compound  space group  functional  remark  alloy formation enthalpy from the Cmm2 parent compounds PbZn3S2Se2 and PbZn3Te2Se2 [meV/atom]
PbZn3TeSSe2  No. 8  r2SCAN  doubtful: the cell and its end members may not have kept one structure  -8.245